First-principles data

CsSnGaF6 [P1], neutral Ga interstitial, 27-atom cell, from the pure elements by r²SCAN (remark: doubtful: it includes the strain energy of another functional's geometry) -> defect formation enthalpy ΔHf 1.96 eV
AgNiSO4F [P-1], neutral Ni vacancy defect (Vac_Ni) (site 1 of 2), 32-atom supercell, referenced to the pure elements by LAK (remark: doubtful: it includes the strain energy of another functional's geometry) -> defect formation enthalpy ΔHf 5.02 eV
GaAl4PSb4 [Cm], neutral Al-on-Sb antisite (next to 3 Al and 1 Ga), 30-atom cell, from the pure elements by GGA-PBEsol -> defect formation enthalpy ΔHf 2.31 eV
SrPbTeO6 [P312], neutral O vacancy defect (Vac_O), 27-atom supercell, referenced to the pure elements by MACE-MPA-0 (machine-learned potential) -> defect formation enthalpy ΔHf 2.51 eV